## KNaMn₂Fe₂As₄ [Cmm2, No. 35]
DFT (PBE) results
density of states within about 0.4 eV of the Fermi level: 0.629 states/eV per atom
spin polarisation near the Fermi level: -27.22 %
largest spin moment on one atom: 1.892 μB

## TaNbC₂ [P6̄m2, No. 187], tungsten atom occupying a niobium lattice site (W(Nb)), substitution level 1/8
r²SCAN+SOC results
density of states within about 0.4 eV of the Fermi level: 0.380 states/eV per atom

## Ge₃Si₅C₄ [Pm, No. 6]
DFT (PBE) results
density of states within about 0.4 eV of the Fermi level: 0.179 states/eV per atom

## α-MgPd₃, cadmium atom occupying a palladium lattice site (Cd(Pd)) (site 1 of 3), with 8.33% cadmium
DFT (PBE) results
remark: doubtful
density of states within about 0.4 eV of the Fermi level: 0.537 states/eV per atom